A Zn atom (bonded to 4 O; 3.16 Å from the defect) at an O vacancy holding one H (charge -1; as H on metal; the missing O was bonded to 1 In, 1 Ga and 1 Zn; nearest metals Ga at 1.8 Å, Zn at 2.1 Å, In at 2.3 Å, Zn at 2.9 Å and Zn at 3.2 Å) in low-density non-crystalline InGaZnO4 (mass density 5.24 g/cm³) was studied in HSE06 on r2SCAN geometries (remark: such values missed their lab check; a learned potential made the glass; it may ionize in a larger cell; metals trap two of the electrons, and in HSE06 such forms are almost never as stable as charge +1), where its ⁶⁷Zn quadrupolar coupling constant C_Q equals 20.8 MHz.
Within DFT-r2SCAN, a Zn atom (bonded to 5 O; 3.99 Å from the defect) at interstitial H (charge -1; as H on metal; nearest metals Zn at 1.8 Å, Zn at 1.9 Å, In at 2.1 Å, Zn at 2.9 Å and Zn at 3.0 Å) in amorphous In-Zn oxide (In:Zn = 1:3) (remark: such values missed their lab check; a learned potential made the glass; usually not the lowest form at this charge) is found to have a ⁶⁷Zn quadrupolar coupling constant C_Q of -21.2 MHz and an EFG tensor asymmetry of 0.53.
Within LAK on r2SCAN geometries, a Zn atom (bonded to 5 O; 2.95 Å from the defect) at interstitial H (charge -1; as a hydroxyl; nearest metals Zn at 2.5 Å, In at 2.7 Å, In at 2.8 Å, Ga at 2.9 Å and Zn at 2.9 Å) in amorphous In-Ga-Zn oxide (In:Ga:Zn = 2:2:1) (remark: such values missed their lab check; a learned potential made the glass; it may ionize in a larger cell; metals trap two of the electrons, and in HSE06 such forms are almost never as stable as charge +1; includes a lasting rearrangement of the glass) is found to have a ⁶⁷Zn quadrupolar coupling constant C_Q of -26.9 MHz.